{"formula": "bare Ru(0001) versus amorphous TiO2 with 4.1 OH per nm²", "case": "initial uptake of (1,3-cyclohexadiene)(p-cymene)ruthenium with no inhibitor, precursor at 10 Pa", "xc": "transition-state theory on rev-vdW-DF2//r²SCAN+rVV10 (no better than guessing on published processes)", "remark": "this method missed its lab check on sticking probabilities; first steps on ideal surfaces, not a film's selectivity; one patch of a glass that a learned potential made; the limits are for a further step that takes 1 s or no time; this approach missed its lab check on selectivity; uptake on Ru(0001) may be too high; uptake on TiO2 may be too low", "lower limit of log10 of the uptake-rate ratio Ru(0001)/TiO2 at 150 °C": 0.0, "lower limit of log10 of the uptake-rate ratio Ru(0001)/TiO2 at 250 °C": 0.6, "lower limit of log10 of the uptake-rate ratio Ru(0001)/TiO2 at 350 °C": 1.5, "upper end of the range of log10(rate on Ru(0001) / rate on TiO2) for uptake at 150 °C": 3.5, "upper end of the range of log10(rate on Ru(0001) / rate on TiO2) for uptake at 250 °C": 6.7, "upper end of the range of log10(rate on Ru(0001) / rate on TiO2) for uptake at 350 °C": 8.9}